r²SCAN+rVV10 gives the (001) surface of CrNbSe5 [P21/m] (ending in half a plane of Se over NbSe) a specific surface energy of 0.5 J m-2.

r2SCAN meta-GGA predicts that Co3Rb2S4(110) surface [Ibam, #72] (outermost layer Rb, subsurface 2 S) has a specific surface energy of 0.5 J m-2.

r2SCAN meta-GGA gives OSc2Zr(0001) surface [P63/mmc, #194] (outermost layer a half-occupied layer of O, subsurface Sc) a specific surface energy of 1.5 J m-2.

r2SCAN meta-GGA predicts that the (110) surface of CaN2 [I4/mmm] (ending in CaN2 over CaN2) has a specific surface energy of 0.5 J m-2.

r2SCAN meta-GGA gives 2H-silicon(0001) surface (outermost layer Si, subsurface Si) a specific surface energy of 1.9 J m-2. In the lab, Si (Fd-3m) shows a surface energy of 1.24 J/m² (single crystal, solid-vapour).

r2SCAN meta-GGA gives the (010) surface of AgPSe [Pnma] (ending in half a plane of AgPSe over AgPSe) a specific surface energy of 0.3 J m-2.

r2SCAN meta-GGA predicts that stannite-type Cu2GeHgS4(001) surface (outermost layer a half-occupied layer of Cu, subsurface 2 S) has a specific surface energy of 0.4 J m-2.

r²SCAN+rVV10 gives Bi3O2Se3(101) surface [I4/mmm, #139] (outermost layer Bi, subsurface O, Se and Bi) a specific surface energy of 0.6 J m-2.